Calculated properties

We ran DFT-PBEsol on Hf5W4 (space group I4/mmm, #139) and found that its atomic volume is 18.5 Å^3/atom.
We ran DFT-PBEsol on CaCuBi (space group P63mc, #186) and found that its atomic volume is 22.9 Å^3/atom.
We ran DFT-PBEsol on La2PoTe (space group P4/mmm, #123) and found that its atomic volume is 33.8 Å^3/atom.
We ran DFT-PBEsol on PbSi4O9 (space group P-6c2, #188) and found that its atomic volume is 12.0 Å^3/atom.
We ran DFT-PBEsol on Ni3Al2AgCu9 (space group Cm, #8) and found that its atomic volume is 11.9 Å^3/atom.
We ran PET-OMat-S (machine-learned potential) on Ru5Co2 (space group R-3m) and found that its atomic volume is 13.1 Å^3/atom.
When Fr4RbBr5 (space group Immm, #71) is calculated with DFT (r2SCAN), the atomic volume is 50.0 Å^3/atom.
We ran MACE-MPA-0 (machine-learned potential) on Ta3V (space group Fm-3m) and found that its atomic volume is 17.0 Å^3/atom.
We ran MACE-MPA-0 (machine-learned potential) on LuHOSe (space group P21/m) and found that its atomic volume is 16.0 Å^3/atom.
We ran PET-MAD-S 1.6+D3(BJ) (machine-learned potential) on Al4Ga2AsP5 (space group P1, #1) and found that its atomic volume is 20.6 Å^3/atom.
When Li2SeI6 (space group R-3) is calculated with MACE-MPA-0+D3(BJ) (machine-learned potential), the atomic volume is 32.7 Å^3/atom.
We ran PET-OMat-S (machine-learned potential) on Cs2YbBr4 (space group I4/mmm, #139) and found that its atomic volume is 41.0 Å^3/atom.